- rhombohedral Mg₂Cd₃S₅ in R3̄m, No. 166, ε_biax = -1% in the (101̄0) plane: PBEsol (remark: doubtful) relative permittivity ε_r (electronic contribution, averaged over directions) 7.544, long-wavelength refractive index n_∞ averaged over polarisation directions 2.747
- cubic Na₂InPb in F4̄3m, No. 216: PET-OMAD-S (machine-learned potential) enthalpy of formation -0.14 eV/atom
- tetragonal TiTaCo₂Ge₂ in P4mm, No. 99: LDA enthalpy of formation -0.57 eV/atom
- KRuSe2 in R3m: PBEsol elastic modulus C13 36.78 GPa, elastic modulus C33 75.76 GPa, elastic modulus C44 27.83 GPa, Voigt-Reuss-Hill Poisson ratio ν_VRH 0.309, longitudinal sound velocity v_l (polycrystalline) 4.090 km/s, transverse acoustic velocity v_T in polycrystalline form 2.150 km/s